DFT results

a 3-atom Ru cluster on monolayer MoTe2, lowest form found, unreacted with the surface; r²SCAN+rVV10 (remark: this method missed its lab check; an atom lies within the surface; includes the cost of raising sunken adatoms to the surface; rests on an intact structure that is metastable against reacting with the surface); cluster binding energy per atom vs. separated adatoms on the surface (positive = bound) -0.74 eV; reaction energy for cluster(N) → cluster(N−1) + isolated adatom, all adsorbed 0.19 eV